Computed values

compound  system  method  remark  NQCC C_Q for Ga-71 [MHz]
InGaZnO₄ (amorphous, low density, 5.24 g/cm³)  Ga atom (bonded to 4 O; 2.73 Å from the defect) at interstitial H (charge -1; as H on metal; nearest metals Ga at 1.6 Å, In at 2.7 Å, Ga at 2.7 Å, Ga at 2.9 Å and Zn at 2.9 Å)  LAK on r²SCAN geometries  such values missed their lab check; a learned potential made the glass; usually not the lowest form at this charge  21.3